First-principles data

1. intermetallic Sc2FeAu [P4/mmm, no. 123], neutral gold-on-iron antisite defect, relative to the pure elements, supercell of 32 atoms: LDA (remark: doubtful: it includes the strain energy of another functional's geometry) formation enthalpy -1.1 eV
2. intermetallic Cu5Sn [F-43m, no. 216], neutral copper vacancy (6-fold site), 24-atom supercell, Cu-rich conditions: PET-OMAD-S (machine-learned potential) formation enthalpy 0.6 eV
3. intermetallic HfCo4Ag [F-43m, no. 216], neutral silver-on-hafnium antisite defect, relative to the pure elements, supercell of 24 atoms: r²SCAN formation enthalpy 2.1 eV
4. Zr4AuSnC2 (zirconium gold tin carbide) [P-6m2, no. 187], neutral carbon vacancy, relative to the pure elements, supercell of 32 atoms: PBEsol formation enthalpy 2.7 eV
5. Cs3CdCl5 (cesium cadmium chloride) [I4/mcm, no. 140], neutral cadmium vacancy, relative to the pure elements, supercell of 36 atoms: r²SCAN+D3(BJ)-ATM formation enthalpy 5.4 eV
6. Na5H4F [R-3m], neutral Li interstitial, 40-atom cell, from the pure elements: PBEsol+D3(BJ) (remark: doubtful: it includes the strain energy of another functional's geometry) formation enthalpy 1.9 eV
7. SnGeSi2Se8 [C2, no. 5], neutral selenium vacancy (site 3 of 4), relative to the pure elements, supercell of 48 atoms: HSE06 formation enthalpy 1.7 eV
8. Zr2Ta4C5Si [Pm], neutral Ta vacancy (6-fold site), 24-atom cell, from the pure elements: rVV10 (remark: doubtful: it includes the strain energy of another functional's geometry) formation enthalpy 4.4 eV
9. CaAsN [P21/m], neutral As vacancy, 48-atom cell, from the pure elements: LDA (remark: doubtful: it includes the strain energy of another functional's geometry) formation enthalpy 3.1 eV
10. Zr3Ni4Sb2As2 [Fmm2], neutral Ni-on-Zr antisite (10-fold site), 33-atom cell, from the pure elements: PET-OMat-S (machine-learned potential) formation enthalpy 3.2 eV
11. NaBeP (sodium beryllium phosphide) [P63/mmc, no. 194], neutral phosphorus-on-beryllium antisite defect, relative to the pure elements, supercell of 54 atoms: HSE06 (remark: doubtful: it includes the strain energy of another functional's geometry) formation enthalpy 2.5 eV
12. Ba3CaF8 (barium calcium fluoride) [I4/mmm, no. 139], neutral fluorine vacancy, relative to the pure elements, supercell of 24 atoms: SevenNet-0 (machine-learned potential) formation enthalpy 5.1 eV
13. intermetallic Ca5Mg [P4/mmm, no. 123], neutral magnesium vacancy, 24-atom supercell, Ca-rich conditions: TM (remark: doubtful: it includes the strain energy of another functional's geometry) formation enthalpy 0.8 eV
14. Al3In2P2As3 [Cm, no. 8], neutral aluminum-on-phosphorus antisite defect (next to 4 Al), relative to the pure elements, supercell of 30 atoms: mBEEF (remark: doubtful: it includes the strain energy of another functional's geometry) formation enthalpy 4.0 eV
15. ZnBi2F12 (zinc bismuth fluoride), neutral fluorine vacancy (site 1 of 6) in a sheet, relative to the pure elements, supercell of 30 atoms: PBEsol formation enthalpy 1.7 eV
16. Li3Tl2Br5 (lithium thallium bromide) [C2/m, no. 12], neutral bromine vacancy (site 3 of 3), relative to the pure elements, supercell of 30 atoms: HSE06 (remark: doubtful: it includes the strain energy of another functional's geometry) formation enthalpy 3.3 eV
17. La2HfRh4Ge3 (lanthanum hafnium rhodium germanide) [P-4m2, no. 115], neutral rhodium vacancy (site 1 of 3), relative to the pure elements, supercell of 30 atoms: r²SCAN+SOC (remark: doubtful: it includes the strain energy of another functional's geometry) formation enthalpy 2.1 eV
18. TiRuGe (titanium ruthenium germanide) [Pnma, no. 62], neutral ruthenium vacancy, relative to the pure elements, supercell of 24 atoms: r²SCAN formation enthalpy 1.7 eV
19. K2Na3AuO4 (potassium sodium gold oxide) [C2/m, no. 12], neutral interstitial potassium, relative to the pure elements, supercell of 30 atoms: PBEsol+D3(BJ) (remark: doubtful: it includes the strain energy of another functional's geometry) formation enthalpy 1.1 eV
20. intermetallic Zr3Pd12In [P4/mmm, no. 123], neutral zirconium vacancy (site 2 of 2), relative to the pure elements, supercell of 32 atoms: r²SCAN formation enthalpy 5.0 eV
21. intermetallic Mo5RuIrAl [Pmm2, no. 25], neutral molybdenum vacancy (site 1 of 3), relative to the pure elements, supercell of 32 atoms: HSE06 (remark: doubtful: it includes the strain energy of another functional's geometry) formation enthalpy 3.4 eV
22. Zr4Hf3CN6 [P1, no. 1], neutral nitrogen vacancy (site 1 of 6), relative to the pure elements, supercell of 28 atoms: HSE06 (remark: doubtful: it includes the strain energy of another functional's geometry) formation enthalpy 3.3 eV
23. MnCu2GeS4 [Pmn21, no. 31], neutral hydrogen in an interstitial position, relative to the pure elements, supercell of 32 atoms: r²SCAN+rVV10 formation enthalpy 0.9 eV
24. SnSi7Ge8 [Amm2, no. 38], neutral tin-on-silicon antisite defect (site 2 of 4), relative to the pure elements, supercell of 32 atoms: PET-MAD-S 1.6 (machine-learned potential) formation enthalpy 0.3 eV
25. Cs2ZnSi [Cmcm], neutral Cu interstitial, 32-atom cell, from the pure elements: PBEsol formation enthalpy 1.4 eV
26. intermetallic Au2CuSn3 [P312, no. 149], neutral copper-on-gold antisite defect (next to 2 Cu and 6 Sn), relative to the pure elements, supercell of 36 atoms: SevenNet-l3i5 (machine-learned potential) formation enthalpy 0.4 eV
27. Sc6AsP2Sb3 [C2/m, no. 12], neutral antimony-on-phosphorus antisite defect, relative to the pure elements, supercell of 36 atoms: BEEF-vdW (remark: doubtful: it includes the strain energy of another functional's geometry) formation enthalpy 1.5 eV
28. ZrPd6Au2 [C2/m], neutral Zr vacancy, 36-atom cell, from the pure elements: HSE06 (remark: doubtful: it includes the strain energy of another functional's geometry) formation enthalpy 4.7 eV
29. Ta2MoAlN2 (tantalum molybdenum aluminum nitride) [P4/nmm, no. 129], neutral nitrogen vacancy (next to 1 Al and 5 Ta), relative to the pure elements, supercell of 48 atoms: r²SCAN (remark: doubtful) formation enthalpy 2.1 eV
30. CoNiCuSi (cobalt nickel copper silicide) [F-43m, no. 216], neutral silicon-on-nickel antisite defect, relative to the pure elements, supercell of 32 atoms: PBEsol formation enthalpy 1.6 eV
31. YbCdGe (ytterbium cadmium germanide) [P31m, no. 157], neutral ytterbium-on-cadmium antisite defect, relative to the pure elements, supercell of 27 atoms: HSE06 (remark: doubtful: it includes the strain energy of another functional's geometry) formation enthalpy 0.4 eV
32. CsLaCdTe3 (cesium lanthanum cadmium telluride) [Cmcm, no. 63], neutral cadmium vacancy, relative to the pure elements, supercell of 36 atoms: r²SCAN+rVV10 (remark: doubtful: it includes the strain energy of another functional's geometry) formation enthalpy 2.5 eV